Calculated properties

RuCuAl4, slab model of the (100) surface, around 12 angstroms thick, outermost aluminum swapped out for gallium / HISS / electron work function: 4.4 eV
geikielite (MgTiO3) (R-3), W substituting for Ti, 1 in 8 / r2SCAN meta-GGA / lattice parameter a: 5.065 Å / unit-cell edge length c: 13.93 Å / mean dopant-site bond length (CN = 6): 2.009 Å / atomic volume change ΔΩ/Ω0: 0.790 %
CsBC2F8 (P21/m), Br substituting for F (site 2 of 5), 1 in 16 / HLE16 / calculated max. energy gap near EF: 5.497 eV / calculated energy gap between occupied and unoccupied states: 5.497 eV
LiScTiRuO6 (P21) / DFT (PBEsol) (remark: doubtful: the cell and its end members may not have kept one structure) / mixing energy relative to LiScTi2O6 and LiScRu2O6 in the Pmc21 structure: 30.13 meV per atom
La3CoAl3Sn2 (No. 157), neutral lanthanum vacancy, 27-atom supercell, referenced to the pure elements / r2SCAN meta-GGA / formation energy E_f: 3.4 eV
ZrI2Cl (No. 38), neutral iodine on the chlorine site, cell size N_atoms = 32 / HSE06+D3(BJ) (remark: doubtful) / calculated max. energy gap near EF: 0.791 eV
Pb2SSe (I41/amd), (110) surface, 10.6 Å film / TASK / EA: 3.4 eV
TaMo2C (No. 194), (11-20) facet, slab thickness = 4.5 Å / DFT (PBEsol) / electron work function: 4.0 eV
Pd3Au4 (No. 71), (010) facet, slab thickness = 7.9 Å / MS0 (remark: doubtful: it includes the strain energy of another functional's geometry) / specific surface energy: 1.5 J/m²
AlZrTaO6 (No. 102), neutral oxygen vacancy (site 3 of 3), 36-atom supercell, referenced to the pure elements / HSE06 hybrid DFT (remark: doubtful: this method may have relaxed the cell to another structure than the given one) / formation energy E_f: 6.7 eV
TaNbWMo (F-43m), (110) surface, 9.1 Å film / rMS-RPBEl (remark: doubtful: it includes the strain energy of another functional's geometry) / specific surface energy: 2.8 J/m²
Ta4MoSi3C8 (No. 156), germanium substitutional on carbon (site 4 of 8), 1 of 24 replaced / HSE06 hybrid DFT (remark: doubtful: it includes the strain energy of another functional's geometry) / substitution energy: 0.1 eV
Cs5Nb2S4Cl9 (No. 71), vanadium substitutional on niobium, 1 of 4 replaced / HSE06 hybrid DFT / lattice parameter a: 7.392 Å / b-axis lattice constant: 10.54 Å / unit-cell edge length c: 16.48 Å / mean dopant-site bond length (CN = 9): 2.503 Å / atomic volume change ΔΩ/Ω0: -0.561 %
Ca6PdAu5 (No. 65) / HSE06 hybrid DFT / calculated band gap: 0.0 eV
β-CoGa, nickel substitutional on gallium, 1 of 16 replaced / r²SCAN+SOC / DOS near EF (about ±0.4 eV): 0.583 states/eV per atom
Sc2Ni (No. 227), cobalt substitutional on nickel, 1 of 8 replaced / TM (remark: doubtful: it includes the strain energy of another functional's geometry) / substitution energy: 0.4 eV
Fe4CoNi15 (No. 123), aluminum substitutional on iron (site 1 of 2), 12.5% Al-doped / r2SCAN meta-GGA / DOS near EF (about ±0.4 eV): 0.683 states/eV per atom / degree of spin polarisation around EF: -59.90 % / net magnetic moment of the simulation cell (spin only): 46.26 μB / largest local spin magnetic moment μ_spin: 3.238 μB
LaRuGe3 (I4mm), neutral La vacancy, 25-atom cell / r²SCAN+D3(BJ)+SOC / DOS near EF (about ±0.4 eV): 0.465 states/eV per atom
Ga3AlAs4 (P21), neutral Ga interstitial, 64-atom cell / AM05 / calculated energy gap between occupied and unoccupied states: 0.000 eV
2H delafossite cuprous aluminate, boron substitutional on copper, 1 of 8 replaced / DFT (PBEsol) / calculated max. energy gap near EF: 0.949 eV / calculated energy gap between occupied and unoccupied states: 0.949 eV
Hf2TaS3Se3 (No. 146), nanosheet, 2 ML / DFT-LDA (remark: doubtful) / electron work function: 5.2 eV
V4N3, slab model of the (100) surface, ~8 Å thick / BEEF-vdW / electron work function: 3.7 eV
HfNbO4 (P-421m), P substituting for O (next to 2 Hf and 1 Nb), 1 in 16 / HSE06 hybrid DFT (remark: doubtful: the run may have ended in a false, metastable or unconverged electronic or spin state) / DOS near EF (about ±0.4 eV): 0.187 states/eV per atom
D019 Ti3Sn (No. 194), platinum substitutional on tin, 1 of 6 replaced / r2SCAN meta-GGA / substitution energy: -0.4 eV
MoReS3Se (Cm), sheet, 2 layers / optB88-vdW (remark: doubtful) / electron work function: 4.2 eV
ordered Ge0.8Sn0.2 (No. 12) / DFT (PBEsol) / DOS near EF (about ±0.4 eV): 0.065 states/eV per atom
BaO6Br2 (No. 15), neutral oxygen vacancy (site 2 of 3), cell size N_atoms = 36 / HSE06 hybrid DFT / average outward relaxation of the first-neighbor shell around the defect: 0.065 Å / maximum displacement of a host atom from its unrelaxed position: 0.279 Å
ordered LaP0.8As0.2 (No. 71), (100) facet, slab thickness = 8.5 Å / r2SCAN meta-GGA / specific surface energy: 1.2 J/m²
Cd4HgSeTe4 (Imm2), (010) surface, 11.4 Å film / HSE06 hybrid DFT / calculated lowest direct bandgap: 1.523 eV
Ti4GaSn (P-6m2), Ge substituting for Ga, 1 in 6 / r2SCAN meta-GGA / lattice parameter a: 4.621 Å / unit-cell edge length c: 5.544 Å / mean dopant-site bond length (CN = 11): 2.853 Å / atomic volume change ΔΩ/Ω0: -0.200 %
HfPtZn (Cmcm) / r2SCAN meta-GGA / DOS near EF (about ±0.2 eV): 0.360 states/eV per atom
TaPd3 (No. 59), (100) facet, slab thickness = 11.3 Å / r2SCAN meta-GGA / DOS near EF (about ±0.2 eV): 0.503 states/eV per atom